Computed values

* diamond cubic Si (Fd-3m), Si vacancy, total magnetization (μB): 1 for q = +1, 0 for q = 0: DD-r2SCAN (remark: the spin is unsure; a lower electronic state was found; may be wrong, to judge by measurements; from an extrapolated curve; such values missed their lab check) ΔE_rel at q = +1, initial geometry q = 0 0.34 eV, S (q = +1, from the q = 0 geometry) 23
* 4H-CSi (P6_3mc), Si-site vacancy complexed with C-site P, C at the h site, Si at the k site, total moment 1 μB for q = -2 and 0 μB for q = -3, metastable geometry for q = -3: r2SCAN meta-GGA (remark: the same atoms are lower as another defect; such values missed their lab check) ΔE_rel at q = -2, initial geometry q = -3 0.29 eV, S (q = -2, from the q = -3 geometry) 5.8, effective phonon energy at charge -2, -2/-3 configuration coordinate 39 meV, ΔE_rel at q = -3, initial geometry q = -2 0.31 eV, S (q = -3, from the q = -2 geometry) 5.9, effective phonon energy at charge -3, -2/-3 configuration coordinate 43 meV
* monoclinic HfO2 (P21/c), Cd on Hf's site, net spin 1 μB at charge +1 and 0 μB at charge 0: HISS (remark: the same atoms are lower as another defect; such values missed their lab check) ΔE_rel at q = +1, initial geometry q = 0 1.30 eV, S (q = +1, from the q = 0 geometry) 40, effective phonon energy at charge +1, +1/0 configuration coordinate 28 meV, ΔE_rel at q = 0, initial geometry q = +1 1.44 eV, S (q = 0, from the q = +1 geometry) 41, effective phonon energy at charge 0, +1/0 configuration coordinate 31 meV
* sapphire (Al2O3), Al-site Os, net spin moment: 1 μB for charge -4, 2 μB for charge -5, metastable defect configuration for charge -4: HISS (remark: one charge is never the lowest (negative U); the same atoms are lower as another defect; an unsure charge correction; such values missed their lab check) ΔE_rel at q = -4, initial geometry q = -5 1.85 eV, S (q = -4, from the q = -5 geometry) 56, effective phonon energy at charge -4, -4/-5 configuration coordinate 28 meV, ΔE_rel at q = -5, initial geometry q = -4 2.16 eV, S (q = -5, from the q = -4 geometry) 67, effective phonon energy at charge -5, -4/-5 configuration coordinate 28 meV
* α-quartz SiO2 (P3221), interstitial Na, net spin 1 μB at charge 0 and 0 μB at charge -1, in a metastable form at charge -1: DD-r2SCAN (remark: one charge is never the lowest (negative U); such values missed their lab check) ΔE_rel at q = 0, initial geometry q = -1 3.73 eV, ΔE_rel at q = -1, initial geometry q = 0 2.05 eV
* GaInO4Zn (P2/m), O-site vacancy complexed with Zn-site Al, ordered cation arrangement, at the O site with 3 In and 1 Zn nearest neighbours, mean distance 2.12 Å, net magnetization 1 μB in charge state +2 and 0 μB in charge state +1, metastable structure in charge state +1: r2SCAN meta-GGA (remark: one charge is never the lowest (negative U); the pair isn't bound at some charges; such values missed their lab check) ΔE_rel at q = +2, initial geometry q = +1 0.80 eV, S (q = +2, from the q = +1 geometry) 34, effective phonon energy at charge +2, +2/+1 configuration coordinate 18 meV, ΔE_rel at q = +1, initial geometry q = +2 0.57 eV, S (q = +1, from the q = +2 geometry) 21, effective phonon energy at charge +1, +2/+1 configuration coordinate 19 meV
* α-GaN, W in an interstitial position, net spin moment: 2 μB for charge +2, 1 μB for charge +1, metastable defect configuration for charge +1: HISS (remark: such values missed their lab check) ΔE_rel at q = +2, initial geometry q = +1 0.65 eV, S (q = +2, from the q = +1 geometry) 19, effective phonon energy at charge +2, +2/+1 configuration coordinate 29 meV, ΔE_rel at q = +1, initial geometry q = +2 0.61 eV, S (q = +1, from the q = +2 geometry) 18, effective phonon energy at charge +1, +2/+1 configuration coordinate 28 meV
* β-N4Si3, H in an interstitial position complexed with Si-site P, net spin moment: 0 μB for charge +2, 1 μB for charge +1, metastable defect configuration for charge +1: HSE06 hybrid DFT (remark: one charge is never the lowest (negative U); the pair isn't bound at some charges; such values missed their lab check) ΔE_rel at q = +2, initial geometry q = +1 1.92 eV, S (q = +2, from the q = +1 geometry) 31, effective phonon energy at charge +2, +2/+1 configuration coordinate 57 meV, effective phonon energy at charge +1, +2/+1 configuration coordinate 50 meV, emission FWHM at 0 K for hole capture in charge state +1 0.82 eV
* wurtzite AlN (P6_3mc), Al-site vacancy complexed with Al-site Y, net spin moment: 2 μB for charge -1, 1 μB for charge -2, metastable defect configuration for charge -2: HSE06 hybrid DFT (remark: such values missed their lab check) ΔE_rel at q = -1, initial geometry q = -2 0.70 eV, S (q = -1, from the q = -2 geometry) 14, effective phonon energy at charge -1, -1/-2 configuration coordinate 42 meV, ΔE_rel at q = -2, initial geometry q = -1 0.75 eV, S (q = -2, from the q = -1 geometry) 15, effective phonon energy at charge -2, -1/-2 configuration coordinate 40 meV
* c-In2O3, H in an interstitial position complexed with an O-site vacancy, total magnetization (μB): 0 for q = +3, 1 for q = +2: HSE06 hybrid DFT (remark: one charge is never the lowest (negative U); the pair isn't bound at some charges; such values missed their lab check) ΔE_rel at q = +3, initial geometry q = +2 0.51 eV, S (q = +3, from the q = +2 geometry) 15, effective phonon energy at charge +3, +3/+2 configuration coordinate 24 meV, effective phonon energy at charge +2, +3/+2 configuration coordinate 15 meV
* monoclinic As2Se3, As-site Hf, occupying 4e with 3 Se neighbours at an average 2.42 Å: r2SCAN+rVV10 with HSE06 band edges (remark: unreliable, as a larger cell changes the relaxation energy greatly; this method missed its lab check on levels) Franck–Condon shift for hole capture at charge 0 0.45 eV, ⟨ħω⟩ (h⁺ capture, initial q = 0) 12 meV
* diamond-cubic Ge (Fd-3m), substitutional Ni, total magnetization (μB): 2 for q = 0, 1 for q = -1: DD-r2SCAN (remark: the spin is unsure; from an extrapolated curve; such values missed their lab check) ΔE_rel at q = 0, initial geometry q = -1 0.13 eV, S (q = 0, from the q = -1 geometry) 15